Crystal & Symmetry & Case & Functional & Remark & Result \\
\hline
HgInS$_2$ & P6$_3$/mmc & - & GGA-PBEsol & - & average volume per atom 21.0 Å^3/atom \\
GeSi$_4$C & P3m1 & -2% biaxial strain in the (0001) plane & MACE-MPA-0 (machine-learned potential) & - & average volume per atom 17.0 Å^3/atom \\
LaNi$_4$Cu & P$\bar{6}$m2 & +1.5% uniaxial strain along [0001], other dimensions held & GGA-PBEsol & - & nearest-neighbor distance averaged over all atoms 2.519 angstrom; shortest Ni nearest-neighbour distance 2.448 angstrom; maximum distance from Ni to its first-shell neighbors 2.492 angstrom \\
Mg3CdF8 & Cmmm & - & PBE+D4 & - & theoretical minimum direct band gap 5.392 eV \\
Ta$_2$VC$_3$ & P$\bar{3}$m1 & - & GGA-PBEsol & - & E$_{form}$ -0.59 eV/atom \\
PbC$_2$O$_4$ (lead oxalate) & P$\bar{1}$ & -1% biaxial strain in the (001) plane & rev-vdW-DF2 & - & cell parameter a 5.477 angstrom; unit cell dimension b 5.610 angstrom; length of lattice vector c 6.913 angstrom; crystal density 5.365 g cm⁻³; nearest-neighbor distance averaged over all atoms 1.439 angstrom; shortest C nearest-neighbour distance 1.259 angstrom \\
Na$_2$Zn$_2$SiSe & P4mm & - & LDA & doubtful: the gap is so narrow that the bands may be inverted & hole effective mass (harmonic mean over directions) 0.211 m0 \\
AlNbO$_4$ (aluminum niobate) & Cmmm & +2% uniaxial strain along [001] & GGA-PBE & - & average volume per atom 10.6 Å^3/atom \\